zirconium ditelluride (ZrTe2) (space group I-42d, no. 122) | LDA | calculated band gap: 0.7 eV